r2SCAN+rVV10 predicts that W_Ge in ordered GeSe0.75S0.25 in P-1 (at the 2i position of the ordered alloy, a site surrounded by 1 S and 2 Se atoms at 2.53 Å on average) has a nearest-neighbour distance d_NN of W (neighbour: Ge), charge -2 of 2.47 Å and an off-center distance of the W dopant, charge state -2 of 0.85 Å.